| Crystal | Symmetry | Case | Method | Remark | Result |
|---|---|---|---|---|---|
| thermal ALD of NiSi₂ on Si-terminated NiSi₂(111) using Ni(acac)2 followed by SiH₃Cl | - | doses: 10 Pa for 2 s then 100 Pa for 10 s, with 5 s purges, acac: acetylacetonate | a mean-field microkinetic model on rev-vdW-DF2 (worse than guessing on published processes) | this model missed its lab check; the model has no sink for the precursor's carbon, so any that stays limits growth; saturation is unsure, as dense layers rebuild the surface; no growth of NiSi2, with solid SiO2 favoured; that may be false, as this functional puts deposition too far uphill; not yet steady | net Ni atom uptake per ALD cycle at 100 °C 0.0053 atoms/nm²; net Si atom uptake per ALD cycle at 100 °C 0.0060 atoms/nm² |
| HfO2 | Pca21 | Pd migration by the interstitial mechanism, path: the lowest for long-range travel along one line, charge +2 | DFT-r2SCAN | a rival form or path lies close; not checked against measurements | activation energy for migration under hydrostatic strain, volume change -1.5% 2.220 eV; activation energy for migration under hydrostatic strain, volume change +1.5% 1.990 eV; migration energy at -2% biaxial strain in the (001) plane 2.266 eV; migration energy at +2% biaxial strain in the (001) plane 1.998 eV; migration energy at -1% strain under uniaxial stress along [100] 2.143 eV; migration energy at +1% strain under uniaxial stress along [100] 2.076 eV |
| adsorbate-free W (110) facet | - | surface W atom (bonded to 10 W, and to N of the adsorbate; 0.1 Å above the adsorbate-free surface's top heavy atom; one of 2 alike) beside intact adsorbed 1,2,4-triazole, coverage 0.88 × 10¹⁴ cm⁻² | r2SCAN+rVV10 | - | minimum bond distance r_min(W–W) 2.71 Å; longest W–W bond 3.21 Å; W–N(ads) bond length 2.15 Å |
| bare Cu(111) | - | surface Cu atom (bonded to H and 9 Cu; level with the adsorbate-free surface's top heavy atom; one of 3 alike) beside adsorbed atomic H, coverage 1.14 per nm² | r2SCAN ΔSCF on r2SCAN+rVV10 geometries | - | Cu 2p3/2 BE (vs. EF, one-point calibration to experiment) 932.69 eV; binding energy offset of the copper 2p3/2 photoemission peak from the substrate's own peak -0.11 eV; Cu 2p3/2 CLS in the initial-state approximation, relative to the substrate peak -0.14 eV; final-state contribution to the Cu 2p3/2 core-level shift relative to the substrate peak 0.03 eV |
| Cl transfer from Al(N(CH₃)₂)3Cl* to the Al/Rh-terminated RhAl(110) surface to give Al(N(CH₃)₂)3* and Cl* | - | - | harmonic transition-state theory on rev-vdW-DF2 | this method missed its lab check on barriers | log10 of the forward rate coefficient in s⁻¹ at 200 °C 4.0; log10 of the forward rate coefficient in s⁻¹ at 300 °C 5.8; log10 of the forward rate coefficient in s⁻¹ at 400 °C 7.0; log10 of the reverse reaction rate per site in s⁻¹ at unit coverages and 300 °C 1.8 |
| InGaZnO₄ in the amorphous state | - | O atom (bonded to 2 In and 1 Ga; 3.89 Å from the defect) at interstitial H (charge -1; as a hydroxyl; nearest metals Ga at 2.4 Å, Zn at 2.6 Å, In at 2.8 Å, Ga at 3.1 Å and Zn at 3.3 Å) | DFT-r2SCAN | such values missed their lab check; a learned potential made the glass; metals trap two of the electrons, and in HSE06 such forms are almost never as stable as charge +1; includes a lasting rearrangement of the glass; the sign means little, as η is near 1 | ¹⁷O NMR quadrupolar coupling parameter C_Q 4.02 MHz; asymmetry parameter η of the electric field gradient tensor 0.94 |
| Pt₅InAs | P4/mmm, tetragonal | geometry optimized at the r²SCAN level | r2SCAN+SOC | - | ballistic conductance per unit area across the (001) plane 0.207 ×10¹⁵ S/m²; ballistic conductance per unit area across the (100) plane 0.154 ×10¹⁵ S/m²; ballistic conductance per unit area across the (110) plane 0.157 ×10¹⁵ S/m²; ballistic conductance per unit area across the (101) plane 0.171 ×10¹⁵ S/m²; ballistic conductance per unit area across the (111) plane 0.163 ×10¹⁵ S/m² |
| non-crystalline Si₃N₄ with 4.3 surface NH₂ and 4.3 surface NH per square nanometer | - | reaction N-H* + Ru(tmm)(CO)3 → N-Ru(CO)3(tmm·H)* (Ru(tmm)(CO)3 = tricarbonyl(trimethylenemethane)ruthenium) at a full inhibitor layer of hexafluoroacetylacetone (enol) (bound by Hhfac + NH2* → C5HO2F6* + NH3; 1.7 per nm²), less one molecule per cell,, 1.16 nm² supercell | r2SCAN+rVV10 | not checked against measurements; its edge-sharing tetrahedra may be unusually reactive; one patch of a glass that a learned potential made; the slab has a lower form | apparent barrier (transition state vs. separated reactants) 0.39 eV; ΔE‡ (from the adsorbed state) 1.16 eV; ETS(inhibited) − ETS(uninhibited), each at its best site 0.01 eV; reaction energy from the separated reactants to the adsorbed products -0.40 eV |
| otherwise uncovered silicon (001) surface with 2×1 periodicity | - | reaction CH3* → CH2* + H* (decomposition of an adsorbed fragment; the group's H moves to a surface Si atom that is two bonds from its site, and its C atom bonds to a surface Si atom that is bonded to its site) at the two atoms of one dimer (Si-CH3 and Si-H), 2.36 nm² surface cell | HSE06-D3(BJ)//r2SCAN+rVV10 | not checked against measurements; a bare dimer is flat rather than buckled in some state; a state with two lone dangling bonds may have a lower, spin-polarized form | E_rxn 0.43 eV |
| amorphous gallium-zinc oxide (1:5 Ga:Zn) | - | O atom (bonded to 1 Ga and 2 Zn; 2.87 Å from the defect) at an O vacancy (charge 0; the missing O was bonded to 1 Ga and 2 Zn; nearest metals Ga at 1.6 Å, Zn at 1.7 Å, Zn at 2.4 Å, Zn at 2.8 Å and Zn at 2.8 Å) | DFT-r2SCAN | such values missed their lab check; a learned potential made the glass; the sign means little, as η is near 1 | ¹⁷O NMR quadrupolar coupling parameter C_Q -3.48 MHz; asymmetry parameter η of the electric field gradient tensor 0.96 |
| alpha-quartz SiO₂ | - | Mg_Si–S_O pair, charge -2, atom: Mg with 3 O at 1.86 to 1.89 Å and 1 S at 2.37 Å, part of the defect | DFT-r2SCAN | - | ground-state Bader charge of Mg 1.65 e |
| gas-phase reaction CHF3 → CHF2 + F | - | - | ωB97M(2)//PBE0-D3(BJ) | not checked against measurements | 298 K enthalpy of reaction 527.6 kJ/mol |